Calculated properties

r²SCAN+rVV10 predicts that hydroxylated β-Ga$_2$O$_3$(010) (5.8 terminal and 5.8 bridging OH/nm²) after adsorption of 1.5 HCl/nm² (simulation cell with a 1.37 nm² cross-section parallel to the surface) has a vacuum-level shift ΔE$_{vac}$ from the unmodified surface, with the slab-interior potential as reference of 0.13 eV.
r²SCAN+rVV10 gives HF-covered InP(110) (0.7 HF/nm², initially bare) (simulation cell with a 1.47 nm² cross-section parallel to the surface) (remark: this method missed its lab check on level shifts) a vacuum-level shift ΔE$_{vac}$ from the unmodified surface, with the slab-interior potential as reference of 0.26 eV.
RPBE//r²SCAN+rVV10 predicts that an originally pristine, bare β-phase Si$_3$N$_4$(10$\bar{1}$0) surface with 3 O in place of 2 N at each of 3.0 locations per square nanometer (simulation cell with a 1.32 nm² cross-section parallel to the surface) (remark: a rebuilt layer, which a real surface needn't reach; this coverage is unstable against its neighbours, or a lower structure was missed) has a vacuum-level shift ΔE$_{vac}$ from the unmodified surface, with the slab-interior potential as reference of -0.21 eV.
rev-vdW-DF2//r²SCAN+rVV10 gives Si(111):Cl with one Cl on every top-layer Si atom, plus 10.4 adsorbed Cl per nm² (simulation cell with a 1.15 nm² cross-section parallel to the surface) (remark: a rebuilt layer, which a real surface needn't reach; r2SCAN+rVV10 missed its lab check on level shifts) a vacuum-level shift ΔE$_{vac}$ from the unmodified surface, with the slab-interior potential as reference of 0.19 eV.
rev-vdW-DF2//r²SCAN+rVV10 predicts that a rearranged form of amorphous SiO2 with OH, after adsorbing 5.5 HF per nm² (1.45 nm² cell) (remark: a rebuilt layer, which a real surface needn't reach; one patch of a glass that a learned potential made) has a vacuum-level shift ΔE$_{vac}$ from the unmodified surface, with the slab-interior potential as reference of 0.51 eV.
rev-vdW-DF2//r²SCAN+rVV10 gives initially bare rutile TiO2(110), after replacing 2.6 O per nm² by 2 Cl each (1.15 nm² cell) (remark: a rebuilt layer, which a real surface needn't reach; sensitive to the slab's thickness) a vacuum-level shift ΔE$_{vac}$ from the unmodified surface, with the slab-interior potential as reference of 0.82 eV.
HSE06//r²SCAN+rVV10 predicts that initially bare amorphous InGaZnO4, after adsorbing 6.0 HBr per nm² (1.16 nm² cell) (remark: a rebuilt layer, which a real surface needn't reach; one patch of a glass that a learned potential made) has a vacuum-level shift ΔE$_{vac}$ from the unmodified surface, with the slab-interior potential as reference of 0.71 eV.
r²SCAN+rVV10 predicts that rearranged OH-terminated amorphous Al$_2$O$_3$ with 0.9 OH/nm² replaced by Cl (simulation cell with a 1.11 nm² cross-section parallel to the surface) (remark: one patch of a glass that a learned potential made) has a vacuum-level shift ΔE$_{vac}$ from the unmodified surface, with the slab-interior potential as reference of 0.31 eV.
rev-vdW-DF2//r²SCAN+rVV10 gives amorphous HfO2 with 6.7 OH per nm², after adsorbing 0.8 HF per nm² (1.20 nm² cell) (remark: a rebuilt layer, which a real surface needn't reach; one patch of a glass that a learned potential made) a vacuum-level shift ΔE$_{vac}$ from the unmodified surface, with the slab-interior potential as reference of -0.14 eV.
rev-vdW-DF2//r²SCAN+rVV10 predicts that initially bare monoclinic ZrO2(-111), after replacing 0.8 O per nm² by 2 Br each (1.33 nm² cell) has a vacuum-level shift ΔE$_{vac}$ from the unmodified surface, with the slab-interior potential as reference of 0.41 eV.
RPBE//r²SCAN+rVV10 gives initially bare C-type (bixbyite) Y$_2$O$_3$(111) after 2-for-1 substitution of Cl for O at 3.1 O sites per square nanometer (simulation cell with a 1.94 nm² cross-section parallel to the surface) (remark: a rebuilt layer, which a real surface needn't reach) a vacuum-level shift ΔE$_{vac}$ from the unmodified surface, with the slab-interior potential as reference of 1.49 eV.
RPBE//r²SCAN+rVV10 predicts that HCl-covered MgO(100) (11.4 HCl/nm², initially bare) (simulation cell with a 1.41 nm² cross-section parallel to the surface) (remark: a rebuilt layer, which a real surface needn't reach) has a vacuum-level shift ΔE$_{vac}$ from the unmodified surface, with the slab-interior potential as reference of 2.97 eV.
HSE06//r²SCAN+rVV10 predicts that initially bare AlN(10-10), after adsorbing 2.2 HF per nm² (0.93 nm² cell) has a vacuum-level shift ΔE$_{vac}$ from the unmodified surface, with the slab-interior potential as reference of 0.87 eV.
rev-vdW-DF2//r²SCAN+rVV10 gives GaN(0001) with a mixed termination of 75% Ga–OH and 25% Ga–H$_2$O, after F replaces 5.7 × 10¹⁴ OH per cm² (simulation cell with a 1.05 nm² cross-section parallel to the surface) (remark: the polar slab has an unscreened field; the starting surface has a lower form) a vacuum-level shift ΔE$_{vac}$ from the unmodified surface, with the slab-interior potential as reference of 1.01 eV.
rev-vdW-DF2//r²SCAN+rVV10 gives Si$_{0.5}$Ge$_{0.5}$(100)-(2×1), one H per dimer atom, with 6.5 H per nm² then replaced by Cl (simulation cell with a 1.23 nm² cross-section parallel to the surface) (remark: one random arrangement of the alloy; r2SCAN+rVV10 missed its lab check on level shifts) a vacuum-level shift ΔE$_{vac}$ from the unmodified surface, with the slab-interior potential as reference of 1.28 eV.
RPBE//r²SCAN+rVV10 gives hydroxylated rutile SnO2(110), with 4.7 terminal OH and 4.7 bridging OH per nm², after adsorbing 3.1 HF per nm² (simulation cell with a 1.29 nm² cross-section parallel to the surface) (remark: sensitive to the slab's thickness) a vacuum-level shift ΔE$_{vac}$ from the unmodified surface, with the slab-interior potential as reference of -0.08 eV.